Calculated properties

[CCSD(T)//ωB97X-D3(BJ)] gas-phase dissociative electron attachment e⁻ + AlMe2(PH3) → AlMe(PH3)⁻ + CH3 (remark: not checked against measurements): thermodynamic threshold (T = 0 K) = 2.06 eV
[a collision-limit estimate on CCSD(T)//PBE0-D3(BJ)] gas-phase reaction GeH2(NH2Me) → GeH2 + MeNH2 (remark: not checked against measurements): upper-bound log10 k(p→∞) at 200 °C, with k in s⁻¹ = 5.4, upper-bound log10 k(p→∞) at 300 °C, with k in s⁻¹ = 7.5, upper-bound log10 k(p→∞) at 400 °C, with k in s⁻¹ = 8.9